DFT results

Crystal  Space group  System  Method  d(Al–N) of the most stretched bond at tensile strain ε = 0% [angstrom]  d(Al–N) of the most stretched bond at tensile strain ε = 1.2% [angstrom]  d(Al–N) of the most stretched bond at tensile strain ε = 3% [angstrom]  d(Al–N) of the most stretched bond at tensile strain ε = 6% [angstrom]  d(Al–N) of the most stretched bond at tensile strain ε = 9% [angstrom]  d(Al–N) of the most stretched bond at tensile strain ε = 12% [angstrom]
AlN  #186  wurtzite-type, uniaxial deformation normal to (0001) without Poisson relaxation  r²SCAN  1.899  1.911  1.932  1.974  2.026  2.095